Compound  System  Functional  Remark  Result
gas-phase dissociative electron attachment e⁻ + TiCp2Me → TiCp2 + CH3⁻  -  B2GP-PLYP-D3(BJ)//ωB97X-D3(BJ)  not checked against measurements  thermodynamic threshold (T = 0 K) 2.22 eV
electron-induced heterolysis In(SiH3)2 → In(SiH3)⁺ + SiH3⁻ in the gas phase  -  CCSD(T)//ωB97X-D3(BJ)  not checked against measurements  thermodynamic threshold (T = 0 K) 7.00 eV
α-quartz GeO2  V_O–H_i, charge 0, spin 1/2, about C1 symmetry, nucleus: O with 2 Ge at 1.73 to 1.78 Å, 3.97 Å from the atom with the most spin  HSE  this charge is never the stable one  isotropic ¹⁷O hyperfine constant A_iso -62.7 MHz; ¹⁷O anisotropic HFCC A_aniso (A∥ = A_iso + 2A_aniso) -10.5 MHz; quadrupolar coupling constant χ of oxygen-17 -6.94 MHz; quadrupolar asymmetry parameter ηQ 0.55; Voronoi atomic spin population ρ 0.062 electrons; net s-electron spin within the atom's projector augmented-wave sphere 0.007 electrons
HexSH adsorbed on diamond(100)-(2×1), with one H on each dimer atom  0.99 intact molecules per nm²  rev-vdW-DF2//r²SCAN+rVV10  not checked against measurements  adsorption energy, defined as E(adsorbate/surface) − E(surface) − E(free adsorbate) -0.53 eV
the reaction CH2C(CH)O* → CHCO* + CH2* on Cu(111)  -  harmonic transition-state theory on r²SCAN+rVV10//rev-vdW-DF2  the same calculation in rev-vdW-DF2 missed its lab check on barriers  lg(k_fwd/s⁻¹) at 200 °C 3.2; lg(k_fwd/s⁻¹) at 300 °C 5.2; lg(k_fwd/s⁻¹) at 400 °C 6.6; log10(k_rev/s⁻¹) at 300 °C, per site at unit coverages 7.1
wurtzite AlN with O on 6.25% of the anion sites and compensating vacancies on 2.08% of the cation sites  (0001) film at +1% biaxial strain, Al47N45O3 cell  DFT-LDA  not checked against measurements  lattice constant a 3.120 Å; c-axis lattice constant 4.901 Å
intermediate of the gas-phase ligand exchange RhCp(CO)2 + AlH3 → RhH(CO)2 + AlH2Cp  singlet spin state, has both the bonds the reaction breaks and those it forms, lies off the path  PW6B95-D3(BJ)//ωB97X-D3(BJ)  not checked against measurements  ΔH(298 K) relative to separated reactants -55.2 kJ mol⁻¹
aqueous cleavage of the Si-O bond of Si(OH)3-OAl(OH)3⁻ (a cluster model of a silicate of Al) by OH⁻  associative pathway, 3 additional explicit waters, etchant concentration 1 mol/L  PBE0-D3(BJ)/SMD//B3LYP-D4  this method missed its lab check; in ωB97M-V/SMD it lies below a neighboring minimum, so is no barrier from that side; continuum solvation is poor at so high a charge; includes the metal's uptake of water; the metal may hold too few waters; forms with a further bridge, which can be much lower, were left out  TS2 free energy referenced to the free reactants (H-transfer step, T = 25 °C) 69.9 kJ mol⁻¹; Gibbs free energy of TS3 (Si-O bond cleavage) relative to the separated reactants at 25 °C 77.2 kJ mol⁻¹